First-principles data

aqueous etch step in which water breaks the Si-O bond of the Ga-silicate cluster SiF3-OGa(OH)2(H2O) with the aid of H3PO4, 3 additional explicit water molecules, 1 M etchant, associative mechanism by ωB97M-V/SMD//B3LYP-D4 (remark: this method missed its lab check; the vibrations don't confirm a saddle; includes the metal's uptake of water; the metal may hold too few waters; forms with a further bridge, which can be much lower, were left out) => electronic energy of TS3 (Si–O bond cleavage and H transfer) relative to separated reactants -70.4 kJ/mol
aqueous-phase scission of the aluminum–arsenic bond in AlCl2(H2O)-AsH2 (a molecular model for AlAs) by HCl, reactants plus 3 explicit H2O, preformed etchant complex conc. 1 M, incoming group attaches to the metal first by ωB97M-V/SMD//B3LYP-D4 (remark: this method missed its lab check; the vibrations don't confirm a saddle; includes the metal's uptake of water; the metal may hold too few waters) => electronic energy of the aluminum–arsenic bond cleavage transition state (TS3) referenced to the infinitely separated reactants -109.5 kJ/mol
H2O2-induced oxidation in water of the Ga–P linkage in a Ga(OH)2(H2O)–PH2 cluster representing GaP, 2 additional explicit water molecules, 1 M etchant, stepwise oxidation by ωB97M-V/SMD//B3LYP-D4 (remark: this method missed its lab check; probably too high, as this functional overestimates saddles with a long O-O bond; includes the metal's uptake of water; the metal may hold too few waters) => electronic energy of the third transition state relative to the separated reactants (P-O forms, Ga-P breaks, O-O breaks and H transfer) 44.5 kJ/mol